crystal	system	method	remark	Ir 4f7/2 binding energy (referenced to the Fermi level, calibrated to one measured line) [eV]	ΔBE(Ir 4f7/2) vs. the substrate peak [eV]
clean (111) surface of iridium	surface Ir atom (bonded to 9 Ir, and to Nb of the adsorbate; level with the adsorbate-free surface's top heavy atom) beside intact adsorbed NbCl5, surface concentration Γ = 0.98 nm⁻²	PBEsol ΔSCF on r²SCAN+rVV10 geometries	its lab check passed, but had no case like this	60.51	-0.30